First-principles data

At the r2SCAN+D3(BJ) level, Bi₂Sb₂SSeTe₄ [Cm, No. 8] (-1% uniaxial strain along [001]) shows an energy relative to the unstrained cell of 0.545 meV/atom and a uniaxial stress, positive in tension of -0.563 GPa.